Simulation summary

Crystal & Symmetry & Case & Functional & Remark & Result \\
\hline
Ta2N & P-31m & Sb on N's site, the lowest of the inequivalent sites & optB86b-vdW on r²SCAN geometries & not checked against measurements & E_sol(Sb) vs. bulk Sb and N2 10.00 eV \\
niobium disilicide & P6_222 & point defect Ga_{Si}, rich limits set by the pure elements or spontaneous vacancies, ignoring other compounds & RPBE on r²SCAN geometries & not checked against measurements & solution energy of Ga under Nb-rich conditions, relative to bulk Ga -0.34 eV; solution energy of Ga under Si-rich conditions, relative to bulk Ga 0.45 eV \\
iridium oxide & P4$_2$/mnm & substitutional bismuth on the iridium site & optB86b-vdW on r²SCAN geometries & not checked against measurements & solution energy of Bi relative to bulk Bi and bulk Ir 0.78 eV \\
ruthenium interstitial in amorphous W2N & - & relaxed from the largest voids, mean over sites & PBEsol on r²SCAN geometries & not checked against measurements; a learned potential made the glass; an estimate, as the glass settled further at some sites & solution energy referenced to bulk Ru 0.41 eV \\
tantalum nitride & P-6m2 & V_Ta–S complex, S next to 2 N, including the vacancy's formation, S taken from S2 gas, removed Ta referred to the pure element & RPBE on rescaled r²SCAN geometries & not checked against measurements & solution energy without ZPE correction 5.43 eV; dissolution energy with r2SCAN zero-point correction 5.46 eV \\
diniobium nitride & P-31m & point defect Zr_{Nb} & PBEsol on r²SCAN geometries & not checked against measurements & solution energy of Zr relative to bulk Zr and bulk Nb -0.53 eV \\
zirconium nitride & Fm-3m & point defect B_{i}, most stable site, B takes a site of N and pushes that atom out, B next to 1 N, host N displaced off the lattice sites, B taken from α-rhombohedral B & r²SCAN+rVV10 on rescaled r²SCAN geometries & not checked against measurements & solution energy without ZPE correction 3.59 eV \\
silver interstitial in amorphous InGaZnO4 & - & charge +1, Fermi level at mid-gap, mean over cells' lowest sites & r²SCAN & not checked against measurements; a learned potential made the glass & solution energy referenced to bulk Ag 0.08 eV; solution energy with a gas-phase Ag atom as reference -2.79 eV \\